Computed values

## orthorhombic RhCu5 intermetallic (Cmmm, No. 65), (100) face, 5.5 Å slab
GGA-PBEsol results
density of states N(E) averaged over approximately E_F ± 0.2 eV: 0.815 states/eV per atom

## gallium antimonide (GaSb), Sc_Ga, 1 of 16 replaced
HSE results
theoretical widest band gap in the vicinity of the Fermi level: 0.917 eV
theoretical energy separation between the highest filled and lowest empty states: 0.917 eV
expt.: undoped GaSb (sphalerite, F-43m): band gap 0.68 eV (298 K)

## cubic Ni3AuC (nickel gold carbide) (Pm-3m, No. 221), Ga_Au, 1 of 8 replaced
GGA-PBEsol results
density of states N(E) averaged over approximately E_F ± 0.4 eV: 0.816 states/eV per atom
largest on-site spin moment: 0.000 μ_B

## triclinic La8Ga2Si (lanthanum gallium silicide) (P-1, No. 2), Va_La× (next to 1 Ga, 3 La and 2 Si), 33-atom simulation cell, with respect to the elemental phases
r²SCAN results
formation energy: 0.59 eV

## orthorhombic CaCuSn intermetallic (Pnma, No. 62), As_Sn, 1 of 8 replaced
HSE results
density of states N(E) averaged over approximately E_F ± 0.4 eV: 0.330 states/eV per atom

## Au3GaSn (P21/m), (010) surface, 4.2 Å film
HSE results
remark: doubtful: it includes the strain energy of another functional's geometry
surface formation energy: 0.60 J m⁻²

## Sn2F3Cl (P213)
HSE results
theoretical widest band gap in the vicinity of the Fermi level: 4.573 eV
theoretical energy separation between the highest filled and lowest empty states: 4.573 eV

## Sc3Ni3Li2ZnAl3 (Imm2)
r²SCAN results
density of states N(E) averaged over approximately E_F ± 0.4 eV: 0.566 states/eV per atom
isotropic shear modulus μ (Hill approximation): 55.45 GPa
VRH-averaged elastic modulus E: 140.9 GPa
enthalpy of mixing ΔH_mix from the F-43m end members ScNiZnAl and ScNiLiAl: -9.380 meV per atom
VRH Poisson's ratio: 0.271
longitudinal sound speed in the polycrystalline material: 6.265 km s⁻¹

## pyrochlore scandium disilicate
HSE06+BSE results
exciton binding energy (lowest direct state): 0.792 eV
lowest bright exciton energy: 5.063 eV
reflectance at 589 nm: 12.12 %
index of refraction n for 589 nm light: 2.068
expt.: Sc2Si2O7 (thortveitite, C2/m): refractive index 1.809 (single crystal, at 589 nm, greatest principal value)

## Heusler Co2MnGa (Fm-3m, No. 225)
PBEsol+DMFT results
long-time d-shell moment in the paramagnet (maximum over sites): 3.238 μ_B
max. d-shell μ_inst: 3.460 μ_B

## hexagonal YPd6Ga4 intermetallic (P-6m2, No. 187), Cd_Ga (9-fold site), 1 of 12 replaced
PET-OMat-S (machine-learned potential) results
substitution energy E_sub: 1.47 eV

## alpha-TiAu(100) surface, 8.3 Å slab
MS-B86bl results
density of states N(E) averaged over approximately E_F ± 0.2 eV: 0.982 states/eV per atom

## InGa5Te3Se3, freestanding sheet
PBEsol+D3 results
remark: doubtful
ionization potential (IP): 5.28 eV

## 1T-titanium(IV) sulfide (P-3m1, No. 164), W_Ti, 1 of 9 replaced
r2SCAN+rVV10 results
cell parameter a: 3.381 Å
c-axis length: 5.769 Å
doped-site bond distance d_avg, averaged over the 6 nearest neighbours: 2.409 Å
change in average atomic volume: -1.216 %

## cubic Ti4P3 (titanium phosphide) (I-43d, No. 220), P_Ti×, 28 atoms per supercell
vdW-DF-C09 results
density of states N(E) averaged over approximately E_F ± 0.4 eV: 0.612 states/eV per atom

## monoclinic NaSO2(001) surface (P2/c, No. 13), 5.8 Å slab
DFT-LDA results
theoretical minimum direct band gap: 2.710 eV

## anti-ReO3-type sodium nitride, Va_N×, 32-atom host supercell, N-rich regime
DFT-LDA results
formation energy: 0.67 eV

## In2GaAl2As5 (Imm2), (010) surface, 8.3 Å film
HSE results
theoretical minimum direct band gap: 1.859 eV

## Ag2CdSnSe4 (I-42m), P substituting for Se, 1 in 20
HSE results
cell parameter a: 5.983 Å
c-axis length: 12.52 Å
doped-site bond distance d_avg, averaged over the 4 nearest neighbours: 2.486 Å
change in average atomic volume: -0.891 %

## rhombohedral CsScS2 (cesium scandium sulfide) (R3m, No. 160), (11-20) face, 5.7 Å slab
GGA-PBEsol results
theoretical minimum direct band gap: 1.615 eV

## AlN (F-43m), Co substituting for Al, 1 in 27
r²SCAN results
cell parameter a: 4.374 Å
doped-site bond distance d_avg, averaged over the 4 nearest neighbours: 1.941 Å
change in average atomic volume: 0.264 %

## orthorhombic Zr2PtPdAl2 intermetallic (Amm2, No. 38)
GGA-PBEsol results
theoretical VBM–CBM gap: 0.00 eV

## TiTaPtS6 (P1)
r2SCAN+D3(BJ) results
cell volume per atom: 19.4 Å³ per atom

## tetragonal Ta3Mo2 intermetallic (I4/mmm, No. 139), (110) face, 4.5 Å slab
r2SCAN+SOC results
remark: doubtful: it includes the strain energy of another functional's geometry
surface formation energy: 2.83 J m⁻²

## LiTaRuSi (F-43m)
SevenNet-0 (machine-learned potential) results
single-crystal elastic constant C11: 161.3 GPa
single-crystal elastic constant C12: 165.3 GPa
single-crystal elastic constant C44: 21.80 GPa

## monoclinic Cs2Au2SnS4 (cesium gold tin sulfide) (C2/c, No. 15)
HSE results
cell parameter a: 6.210 Å
unit-cell parameter b: 25.63 Å
c-axis length: 7.998 Å

## YPt2Sn intermetallic, film with its surfaces parallel to the (10-10) planes, around 12 Å in thickness
HSE results
vacuum work function: 3.76 eV

## monoclinic WMo2Se6 (tungsten molybdenum selenide) (Cm, No. 8)
MACE-MPA-0+D3(BJ) (machine-learned potential) results
minimum optical phonon frequency ω_min at the Γ point (imaginary modes negative): 68.01 cm-1

## CaHgO2 (P63/mmc), (11-20) surface, 7.1 Å film
r2SCAN+D3(BJ)-ATM results
surface formation energy: 0.78 J m⁻²

## zinc silicate-V, Bi_Si, 1 of 4 replaced
r²SCAN results
cell parameter a: 5.822 Å
unit-cell parameter b: 11.99 Å
c-axis length: 8.496 Å
doped-site bond distance d_avg, averaged over the 4 nearest neighbours: 2.114 Å
change in average atomic volume: 7.142 %

## triclinic Fe3Al2Si3 (iron aluminum silicide) (P-1, No. 2)
GGA-PBEsol results
E_form: -0.58 eV per atom

## tetragonal CuIn2 intermetallic (I41/acd, No. 142), Cu_In× (10-fold site), 24-atom host supercell, In-rich regime
r2SCAN+SOC results
remark: doubtful: it includes the strain energy of another functional's geometry
formation energy: 1.12 eV